Simulation summary

Task: estimate the PBEsol result for the band of the antisymmetric Si-O stretch of O bonded to Hf and two Si (the lower in wavenumber of 2 such; one mode per cell) at the reacting site after the step HfCl4 → HfCl3* + Cl* on bare α-quartz SiO2(0001), closed by siloxane bridges (1.4 nm² cell) (remark: such values missed their lab check in r2SCAN+rVV10; the product may have lower forms).
Answer: wave number (harmonic) 977 cm-1

Task: estimate the r²SCAN result for the vacancy-hydrogen pair (Va_N–H_i) in wurtzite GaN [#186] (charge 0, Cs symmetry, local vibrational mode: the 2nd highest of 3, a bend or wag of H across its bonds to Ga and Ga).
Answer: wave number within the harmonic approximation 855 cm-1